When Cr substituting for Ti in L12 TiAl3 (Pm-3m) (1 in 8) is calculated with GGA-PBEsol, the DOS near EF (about ±0.4 eV) is 0.552 states/eV per atom, the spin polarisation in the vicinity of the Fermi level is 4.35 %, the total spin magnetic moment of the cell is 3.136 Bohr magnetons and the maximum site-projected spin moment is 2.559 Bohr magnetons.
As measured, CuGaTe2 (I-42d) has a band gap of 1.23 eV (chalcopyrite). When chalcopyrite copper gallium ditelluride is calculated with HSE, the calculated largest eigenvalue gap in the neighborhood of the Fermi level is 1.353 eV and the calculated E_LUMO − E_HOMO is 1.353 eV.
When tetragonal Co4Ni4Pt5(101) (I4/m, no. 87) (10.2 Å thick film) is calculated with GGA-PBEsol, the WF is 5.00 eV.
We ran GGA-PBEsol on Rh_Co in hexagonal Co3Ir3Mo2 (P-6m2, no. 187) (1-in-9 replacement) and found that its DOS near EF (about ±0.4 eV) is 0.794 states/eV per atom, its spin polarisation in the vicinity of the Fermi level is 3.49 %, its total spin magnetic moment of the cell is 4.157 Bohr magnetons and its maximum site-projected spin moment is 0.645 Bohr magnetons.
When CN (Pnnm) is calculated with PBE0, the calculated largest eigenvalue gap in the neighborhood of the Fermi level is 6.139 eV and the calculated E_LUMO − E_HOMO is 6.139 eV.
We ran GGA-PBEsol on Ru_Li in hexagonal lithium niobite (P63/mmc, no. 194) (1-in-8 replacement) (remark: doubtful: the cell isn't fully relaxed) and found that its energy of substitution is 7.59 eV.
When monoclinic CoS4V2 (C2/m, no. 12) is calculated with HSE, the calculated bandgap is 0.00 eV.
When rhombohedral ordered Pd4Ga3Sn0.5Ge0.5 (R3, no. 146) is calculated with GGA-PBEsol, the atomic volume is 15.1 Å³/atom.
We ran HSEsol on rhombohedral neodymium oxide fluoride(11-20) (R-3m, no. 166) (3.9 Å thick film) and found that its maximum site-projected spin moment is 2.838 Bohr magnetons.
We ran r2SCAN+rVV10+SOC on Y_Sn× in trigonal CoSn2Y6 (P31m, no. 157) (supercell size: 27 atoms) and found that its DOS near EF (about ±0.4 eV) is 1.008 states/eV per atom.
We ran PET-MAD-S 1.6 (machine-learned potential) on orthorhombic Ca2IrPdZn (Imm2, no. 44) (remark: without LO-TO splitting) and found that its ω_max(Γ) is 226 cm⁻¹.
When P_N in hexagonal ordered Sc1.5In0.5N (P63/mmc, no. 194) (6.25% P substitution) is calculated with r²SCAN, the cell parameter a is 3.268 Å, the c is 20.12 Å, the mean dopant–neighbour distance over the 6 closest atoms is 2.416 Å and the relative change in mean atomic volume is 2.367 %.
We ran LDA on β-dimagnesium silicide(111) (7.3 Å thick film) (remark: doubtful: it includes the strain energy of another functional's geometry) and found that its γ_surf is 0.70 J/m².
When rhombohedral O3PtSr (R-3, no. 148) is calculated with SevenNet-l3i5 (machine-learned potential), the formation energy from the elements is -1.47 eV per atom.
When MnRh2Si (Fm-3m) is calculated with r²SCAN, the magnetic moment per atom is 1.25 Bohr magnetons per atom.
We ran LDA on V_Cu× in a sheet of copper sulphate (supercell size: 24 atoms) and found that its VBM depth below vacuum is 7.98 eV.
When monoclinic ordered LiBr0.5I0.5(010) (Cm, no. 8) (6.5 Å thick film) is calculated with r²SCAN, the γ_surf is 0.18 J/m².
When orthorhombic FeNi5 (Amm2, no. 38) is calculated with N12, the DOS near EF (about ±0.4 eV) is 1.250 states/eV per atom, the spin polarisation in the vicinity of the Fermi level is -57.85 % and the maximum site-projected spin moment is 2.605 Bohr magnetons.
We ran GGA-PBEsol on Li2AlGaTe4 (I-4) and found that its calculated bandgap is 1.66 eV.
We ran r2SCAN+D3(BJ) on tetragonal Ga2Mg8PbSn (I4/mmm, no. 139) and found that its DOS near EF (about ±0.4 eV) is 0.324 states/eV per atom and its alloy formation enthalpy from the P4/mmm parent compounds Mg4GaSn and Mg4GaPb is 0.168 meV per atom.
We ran HSE on LuSc3C3 (Cc) and found that its calculated bandgap is 1.07 eV.
We ran GGA-PBEsol on tetragonal La4Sn3Y(100) (I4/mcm, no. 140) (12.4 Å thick film) and found that its WF is 3.20 eV.
When Pd4Au3Sn (I4/mmm) is calculated with rev-vdW-DF2 (remark: doubtful: it includes the strain energy of another functional's geometry), the formation energy from the elements is -0.20 eV per atom.
In experiments on undoped Cu2SiTe4Zn (tetragonal, I-42m), the band gap is 1.47 eV. When In_Si in stannite Cu2SiTe4Zn (1-in-4 replacement) is calculated with r²SCAN, the calculated largest eigenvalue gap in the neighborhood of the Fermi level is 0.333 eV and the calculated E_LUMO − E_HOMO is 0.000 eV.
When hexagonal As2Na3SbSr3 (P-62m, no. 189) is calculated with r²SCAN, the atomic volume is 28.5 Å³/atom.
When Zr_Ti in cubic Al2RuTi (F-43m, no. 216) (1-in-16 replacement) is calculated with HSE, the energy of substitution is 0.35 eV.
When trigonal Cu2Ni (P-3m1, no. 164) is calculated with mBEEF (remark: doubtful: it includes the strain energy of another functional's geometry), the formation energy from the elements is 0.03 eV per atom.
We ran HISS on trigonal BiBr6CsSr(11-20) (P312, no. 149) (11.5 Å thick film) (remark: doubtful: it includes the strain energy of another functional's geometry) and found that its γ_surf is 0.20 J/m².
We ran GGA-PBEsol on rhombohedral Ir3MoO8 (R-3, no. 148) and found that its DOS near EF (about ±0.4 eV) is 0.376 states/eV per atom.
We ran GGA-PBEsol on monoclinic CdHg5Se2Te4 (Cm, no. 8) and found that its cell parameter a is 14.96 Å, its cell length b is 4.521 Å and its c is 12.72 Å.
When Y_i× in rocksalt yttrium monophosphide (Fm-3m, no. 225) (32-atom cell, Y-rich growth conditions) is calculated with GGA-PBEsol, the formation energy E_f is 3.84 eV.
We ran LDA on rhombohedral Mo6Ni7(10-11) (R-3m, no. 166) (12.1 Å thick film) (remark: doubtful: it includes the strain energy of another functional's geometry) and found that its γ_surf is 3.47 J/m².